{"compound": "the reaction RuO3(OH)* + H* → RuO3* + H2O* on Ru(10-11)", "method": "harmonic transition-state theory on rev-vdW-DF2", "remark": "this method missed its lab check on barriers; a bond is so stretched that an adsorbate may be little more than its pieces; the saddle is only one stage's, and another may be higher; the barrier may be far too high, as the path may not begin at the reactant's lowest pose; the path may not begin at the reactant's pose; DFT didn't follow the whole path", "log10 k_fwd (s⁻¹ per site, unit coverages) at 200 °C": 1.3, "log10 k_fwd (s⁻¹ per site, unit coverages) at 300 °C": 3.4, "log10 k_fwd (s⁻¹ per site, unit coverages) at 400 °C": 4.9}